{"formula": "hexagonal CuRhO2", "sg": "P6_3/mmc, no. 194", "case": "temperature: 300", "xc": "DFT-r2SCAN", "maximum directional lattice thermal conductivity at 300 K from the Boltzmann transport equation with r2SCAN [W/m-K]": 86.60, "isotope-pure κph at T = 300 K, averaged over directions (BTE, r2SCAN) [W/m-K]": 88.30, "four-phonon (4ph) share of scattering among the phonons responsible for heat transport at 300 K from the Peierls–Boltzmann equation in r2SCAN [%]": 13, "Λ at κ_cum/κL = 0.5 (r2SCAN phonon BTE, 300 K) [nm]": 126.6}
{"formula": "tetragonal MgPt2Ga", "sg": "P4/mmm, no. 123", "xc": "DFT-r2SCAN", "formation enthalpy [eV per atom]": -0.81}
{"formula": "Cs4NaGaO4", "sg": "I222", "xc": "DFT-HSE06", "computed Eg^dir [eV]": 4.07}
{"formula": "orthorhombic Y3Rh3Ga8", "sg": "Immm, no. 71", "xc": "r²SCAN, from the Fermi surface", "mean free-carrier plasma frequency ωpl [eV]": 3.06}
{"formula": "orthorhombic lead tetrafluorostannate (PbSnF4)", "sg": "Aem2, no. 39", "observed": "PbSnF4 (fluorite, Fm-3m): band gap = 3.5 eV (quenched to room temperature)", "xc": "DFT-HSE06", "computed Eg^dir [eV]": 4.41, "computed band gap in the presence of spin-orbit coupling [eV]": 4.20}
{"formula": "tetragonal Cu2HgBr2", "sg": "I4/mmm, no. 139", "xc": "HSE06+D3", "computed band gap [eV]": 2.01}
{"formula": "SrFeP", "sg": "P4/nmm", "xc": "r²SCAN+rVV10", "density [g/cc]": 4.27, "cohesive energy Ec [eV per atom]": 4.21, "electronic DOS g(EF) [per eV per atom]": 0.462}
{"formula": "hexagonal Y3Sc2In3", "sg": "P6_3/mcm, no. 193", "xc": "DFT-r2SCAN", "formation enthalpy [eV per atom]": -0.53}
{"formula": "K2Li2Th3P4", "sg": "P3m1", "xc": "r²SCAN+rVV10", "maximum phonon frequency ω_max at the Gamma point (no NAC) [cm-1]": 446, "lowest optical phonon frequency [cm-1]": 24, "vibrational frequency of potassium moving in phase with its own copies [cm-1]": 70}
{"formula": "1T-rhodium ditelluride", "observed": "RhTe2 (phase not stated): superconducting temperature = 1.51 K", "xc": "anisotropic Eliashberg theory in PBEsol", "anisotropic Eliashberg Tc [K]": 2.9}
{"formula": "BaSnF4", "sg": "P4/nmm", "case": "scheme: MBD-FI, parts: layers", "xc": "HSE06 without dispersion (on r²SCAN+rVV10's structures)", "exfoliation energy E_exf at the HSE06 level with no vdW term [meV Å⁻²]": -1.0}
{"formula": "low kalsilite (KAlSiO4)", "observed": "formation enthalpy = -2114.5 kJ/mol (kalsilite, 298 K)", "xc": "r²SCAN+rVV10", "formation enthalpy [eV per atom]": -3.06}
{"formula": "rhombohedral Cs3SbSe4", "sg": "R3c, no. 161", "xc": "r²SCAN+rVV10", "wavenumber of the most intense Raman band [cm-1]": 204, "differential Raman cross-section per unit volume of the most intense peak above 50 cm⁻¹ [10⁻⁹ per cm and steradian]": 1232.9, "total Raman scattering efficiency above 50 cm⁻¹ (excluding LO modes) [10⁻⁹ per cm and steradian]": 2670.6, "fraction of the total integrated Raman intensity in the strongest peak [%]": 46, "maximum phonon frequency ω_max at the Gamma point (no NAC) [cm-1]": 256}
{"formula": "tetragonal LiNi2FeO4", "sg": "I4/mmm, no. 139", "xc": "r²SCAN+U", "computed Eg^dir [eV]": 2.59}
{"formula": "Cd2PI", "sg": "P-42c", "xc": "the Wannier-Mott model (on r²SCAN's masses and permittivity)", "Wannier-Mott exciton radius [Å]": 35.0, "exciton binding energy Eb (Wannier–Mott model) [eV]": 0.032}
{"formula": "trigonal LiPd2Ga2", "sg": "P-3m1, no. 164", "case": "wavelength: 633, thickness: 10", "xc": "DFT-PBE", "lowest plasma energy Ep over electric-field directions [eV]": 6.23, "R at 633 nm [%]": 65, "plasmonic figure of merit −ε′/ε″ at 633 nm": 0.85, "color coordinate L*": 78, "color coordinate a*": 8, "CIELAB yellow-blue coordinate b*": 5}